With GGA-PBEsol, we obtain for Zn segregated to the coincidence interface between Mo(110) and Ti(0001) (interfacial solute density of one atom per 1.05 nm², 15:14 surface cells in coincidence at 0.4°, titanium layer strained by 1.4% and -0.6%) (remark: not checked against measurements; an idealized interface, with no sites tried inside the Ti; the partner has distorted; may depend strongly on the coverage) a segregation energy from a substitutional site in bulk Mo (negative if bound) (most stable site) of -1.31 eV.
With r²SCAN, we obtain for the Ge impurity at the Mo(110)/bcc-Ta(110) coincidence-site-lattice interface (in place of molybdenum at 1.3 Å from the interface, solute coverage of one atom per 0.63 nm², 9 surface cells matched to 8, twisted by 19.5°, tantalum under 1.1% and 1.1% strain) (remark: not checked against measurements; an idealized interface, with no sites tried inside the Ta; an atom of the conductor has entered the other material) a segregation energy from a substitutional site in bulk Mo (negative if bound) of -0.06 eV.
Calculations on Ag at the Mo(110)/α-quartz SiO2(0001) coincidence interface with O-terminated SiO2 (substituting at the Mo site of greatest compression, areal density one solute per 1.19 nm², 17:6 cell matching, rotation angle 4.7°, SiO2 in-plane strains of -0.9% and -4.3%) with r²SCAN (remark: not checked against measurements; an idealized interface, with no sites tried inside the SiO2; the partner has distorted) yield a segregation energy from a substitutional site in bulk Mo (negative if bound) of -0.82 eV.
Calculations on magnesium at the coincidence-lattice interface between Mo(110) and the N-terminated (000-1) face of wurtzite-structure AlN (most open Mo site, solute density 1/0.84 nm⁻², coincidence cell 6:5, twist 19.5°, ε(AlN) = 1.4%, -0.6%) with r²SCAN (remark: not checked against measurements; an idealized interface, with no sites tried inside the AlN) yield a segregation energy from a substitutional site in bulk Mo (negative if bound) of 0.06 eV.
Calculations on Au at the Σ3 (112)[1-10] symmetric tilt grain boundary of bcc Mo (areal solute density 1/0.73 nm⁻²) with GGA-PBEsol (remark: the same calculation in r2SCAN missed its lab check) yield a segregation energy from a substitutional site in bulk Mo (negative if bound) (most stable site) of -0.52 eV.
With r²SCAN, we obtain for Sn at the coincidence interface of Mo(110) with Si-terminated 3C-SiC(111) (one solute atom per 0.84 nm², matched at 6:5 surface cells, rotated by 19.5°, SiC strained by 2.3% and 0.2%) (remark: not checked against measurements; an idealized interface, with no sites tried inside the SiC) a segregation energy from a substitutional site in bulk Mo (negative if bound) (most stable site) of -0.17 eV.
With RPBE, we obtain for In at the coincidence interface of Mo(110) with Ta-terminated WC-type TaN(0001) (one solute atom per 1.05 nm², matched at 15:14 surface cells, rotated by 0.4°, TaN strained by 1.4% and -0.7%) (remark: not checked against measurements; an idealized interface, with no sites tried inside the TaN) a segregation energy from a substitutional site in bulk Mo (negative if bound) (most stable site) of -0.34 eV.